compound  system  functional  remark  ⁹¹Zr anisotropic hyperfine coupling constant b (A∥ = a + 2b) [MHz]
monoclinic ZrO2  substitutional Sc on the Zr site adjacent to a H interstitial (Sc_{Zr}–H_{i}), charge -1, spin 1/2, about C1 symmetry, nucleus: Zr with 7 O at 2.13 to 2.26 Å, with the most spin  r2SCAN on HSE06 geometries  hardly checked against measurements for such a metal; this charge is never the stable one; the orbital term is left out, and may be large; the isotropic part lacks core polarization; in a test radical the isotropic part was over 25% off the all-electron value  -8.61